Computed values

monoclinic Mn2P4O13 [P2_1/c] by r2SCAN+U -> shear modulus 41.5 GPa, Young's modulus 98.4 GPa, Poisson ratio 0.19, density 3.13 g/cm³, hydrostatic bulk modulus 49.7 GPa, universal anisotropy index 0.66
Ti3PdAl2 [Cmmm] by r²SCAN -> shear modulus 63.3 GPa, Young's modulus 163 GPa, Poisson ratio 0.29, density 5.28 g/cm³, hydrostatic bulk modulus 129 GPa, universal anisotropy index 2.2
triclinic C18H16N2 [P-1] by r2SCAN+rVV10 -> shear modulus 7.2 GPa, Young's modulus 18.3 GPa, Poisson ratio 0.27, density 1.38 g/cm³, hydrostatic bulk modulus 12.4 GPa, universal anisotropy index 9.6
monoclinic Zr6C2ON3 [C2/m] by r²SCAN -> shear modulus 155 GPa, Young's modulus 381 GPa, Poisson ratio 0.23, density 7.00 g/cm³, hydrostatic bulk modulus 235 GPa, universal anisotropy index 0.13